Calculated properties

Compound  Symmetry  Method  Remark  Mixing enthalpy with respect to Cm Ga$_{2}$AlAsTe$_{3}$ and Cm Ga$_{2}$AlAsS$_{3}$ [meV per atom]
Ga$_{2}$AlAsTeS$_{2}$  Cm  DFT-HSE06  doubtful: it includes the strain energy of another functional's geometry  51.20